Calculated properties

DFT-HSE06 predicts that the (001) surface of Pd2B [Pnnm] (7.8 Å film) has a DOS near EF (about ±0.2 eV) of 0.323 states/eV per atom.
DFT-r2SCAN gives Cs2FeF6 [P-3m1, No. 164] a DOS near EF (about ±0.2 eV) of 0.607 states/eV per atom, a DOS spin polarization near EF of 100 % and a largest single-site spin moment (m_max) of 3.389 μ_B.